Computed values

compound, symmetry, case, theory, remark, surface energy [J/m²]
Ta4W3Ru (001), "Pmmm, No. 47", -, r2SCAN meta-GGA, -, 2.95
KHg(OCN)3 (111), "Pnma, No. 62", -, r2SCAN meta-GGA, -, 0.15
Zr2Al3 (100), "Fdd2, No. 43", -, r2SCAN meta-GGA, -, 1.86
thortveitite-type Ca2As2O7, C2/m, (111) surface, r2SCAN meta-GGA, -, 0.82
Na2CaP4O12 (201), "P4/nbm, No. 125", -, r2SCAN meta-GGA, may be polar, 0.94
B2 NiSi (110), "Pm-3m, No. 221", without spin polarization, r2SCAN meta-GGA, -, 0.53
CuGaSnS4 (123), "I-4, No. 82", -, r2SCAN meta-GGA, may be polar, 0.63
Ba2Cd2As3 (10-1), "C2/m, No. 12", -, r²SCAN+rVV10, -, 0.63
CaZn2Ge2 (001), "I4/mmm, No. 139", -, r²SCAN+rVV10, -, 0.86
PbPr2Se4, I-42d, (211) surface, r2SCAN meta-GGA, -, 0.55
Zr6MnZn5 (110), "Immm, No. 71", without spin polarization, r2SCAN meta-GGA, -, 1.83
Ta4C2N (0001), "R-3m, No. 166", -, r2SCAN meta-GGA, -, 2.09
Rb4TeO5 (112), "I4, No. 79", -, r2SCAN meta-GGA, -, 0.39
TaWB (010), "Cmcm, No. 63", -, r2SCAN meta-GGA, -, 3.46
K4NaNb5O15 (105), "Pm, No. 6", -, r2SCAN meta-GGA, -, 0.80
Cu9In11Se20 (100), "I-4, No. 82", -, r²SCAN+rVV10, -, 0.63
Rb3PtO4 (213), "I4/mmm, No. 139", -, r2SCAN meta-GGA, -, 0.39
NiCuAl (110), "P4mm, No. 99", without spin polarization, r2SCAN meta-GGA, -, 1.70
La3Rh4P4 (001), "Immm, No. 71", -, r2SCAN meta-GGA, -, 1.23
SrCaLaBiO6 (110), "P21, No. 4", -, r2SCAN meta-GGA, -, 1.20
Co8Ge (100), "I4/mmm, No. 139", -, r2SCAN meta-GGA, -, 2.24
SrCe2N3 (10-10), "P63/mmc, No. 194", -, r2SCAN meta-GGA, -, 0.91
CaMgAl3 (110), "I-4m2, No. 119", -, r2SCAN meta-GGA, -, 1.00
Nb2NiSi2 (310), "P4/mbm, No. 127", without spin polarization, r2SCAN meta-GGA, -, 2.06